crystal & symmetry & case & functional & binding energy of one added S atom [eV] & volume that one added S atom takes up [Å³] & change of the cell's net moment with one S atom added [μB] \\
\hline
Al10LaPd2 & #69 & interstitial S atom & r²SCAN & 0.46 & 21.2 & 0.00 \\